At the RPBE level, a neutral Co vacancy in Co2CaAs2 in I4/mmm, #139 (25-atom supercell) shows a density of states within about 0.4 eV of the Fermi level of 0.675 states/eV per atom, a spin polarisation near the Fermi level of 4.10 %, a net spin moment of the cell of 5.596 μB and a largest spin moment on one atom of 0.722 μB.
At the revPBE+D3(BJ) level, PbMg4P2As2 in P4/mmm, #123 (remark: doubtful) shows a density of states within about 0.4 eV of the Fermi level of 0.460 states/eV per atom.
According to rev-vdW-DF2, a neutral O interstitial in TiMoTe4 in P-6m2 (24-atom cell) has a density of states within about 0.4 eV of the Fermi level of 0.373 states/eV per atom.
According to LDA, GeBiSbTe4 in C2/m, #12 has a density of states within about 0.4 eV of the Fermi level of 0.442 states/eV per atom.
At the LDA level, a Cu atom occupying a Zn lattice site in ZnPtY in I4mm, #107 (doped with 20% copper) shows a density of states within about 0.4 eV of the Fermi level of 0.390 states/eV per atom.
At the LDA level, MoW2NbS8 in P3m1, #156 (remark: doubtful) shows a density of states within about 0.4 eV of the Fermi level of 0.187 states/eV per atom.
At the PBEsol level, B2 CuPd in Pm-3m (remark: doubtful) shows a density of states within about 0.4 eV of the Fermi level of 0.654 states/eV per atom.
At the GFN1-xTB (tight binding) level, TiSeS in P-3m1, #164 (remark: doubtful: it relaxed to a cell whose proportions differ from the given one's by over 8%) shows a density of states within about 0.4 eV of the Fermi level of 0.770 states/eV per atom.